Simulation summary

r²SCAN gives SnPd9V2 (P4/mmm) an electric field gradient (EFG) V_zz at vanadium nuclei of -2.52 ×10²¹ V/m², a vanadium electric field gradient (EFG) asymmetry parameter of 0.00, an absolute value of the nuclear quadrupole coupling constant of vanadium of 3.17 MHz, a highest V NQR frequency of 0.679 MHz, an electric field gradient (EFG) V_zz at tin nuclei of 0.86 ×10²¹ V/m² and a tin electric field gradient (EFG) asymmetry parameter of 0.00.